Calculated properties

With HSE06, we obtain for a near-interface Si dangling bond (two Si neighbors and one O neighbor) in the HfO2/nitrided SiO2 gate stack on Si(001) (0.4 Å deep in Si, interface 4, bottom Si(001)/SiO2 interface) (remark: one site in one model; this method failed its lab check) a vertical transition level relative to the Si valence band maximum, q = +1 → 0 of 0.69 eV, a structural relaxation energy after vertical charging, q = +1 to q = 0 of 0.46 eV and a configuration-coordinate difference ΔQ between the +1 and 0 charge states of 3.1 amu^½ Å.
Calculations on a Si dangling bond (backed by three Si, a centre of the Pb family) near the interface of structural model 4 of the Si(001)/SiO2 interface (1.3 Å deep in Si, measured from interface 1) with HSE06 (remark: one site in one model; this method failed its lab check) yield a vertical transition level relative to the Si valence band maximum, q = 0 → -1 of 1.31 eV, a structural relaxation energy after vertical charging, q = 0 to q = -1 of 0.32 eV, a vertical transition level relative to the Si valence band maximum, q = -1 → 0 of 0.52 eV, a structural relaxation energy after vertical charging, q = -1 to q = 0 of 0.47 eV and a configuration-coordinate difference ΔQ between the 0 and -1 charge states of 3.0 amu^½ Å.